First-principles data

GeSc<sub>4</sub>Te<sub>7</sub> (P-3m1, #164) / r2SCAN+rVV10 / lowest ω<sub>opt</sub>(Γ) (< 0 if imaginary) 16.07 cm^-1
AlGa2P2As (I-4m2) / PET-OMAD-S (machine-learned potential) / lowest ω<sub>opt</sub>(Γ) (< 0 if imaginary) 79.72 cm^-1
Sc<sub>2</sub>SeTe<sub>2</sub> (R3m, #160) / MACE-MPA-0+D3(BJ) (machine-learned potential) / lowest ω<sub>opt</sub>(Γ) (< 0 if imaginary) 57.66 cm^-1
GaAlAsSb (P3m1, #156) / PBEsol / lowest ω<sub>opt</sub>(Γ) (< 0 if imaginary) 44.84 cm^-1
TiSiO<sub>4</sub> (Cmmm, #65) / r2SCAN+D3(BJ) / lowest ω<sub>opt</sub>(Γ) (< 0 if imaginary) 131.9 cm^-1
zinc-blende InP (F-43m), -3% uniaxial strain along [110], other dimensions held / GFN1-xTB (tight binding) / lowest ω<sub>opt</sub>(Γ) (< 0 if imaginary) 348.2 cm^-1
HgMnS<sub>2</sub> (P3m1, #156) / MACE-MPA-0 (machine-learned potential) / lowest ω<sub>opt</sub>(Γ) (< 0 if imaginary) 24.73 cm^-1
W<sub>2</sub>MoS<sub>9</sub> (Cmmm, #65) / PET-MAD-S 1.6 (machine-learned potential) / lowest ω<sub>opt</sub>(Γ) (< 0 if imaginary) -119.3 cm^-1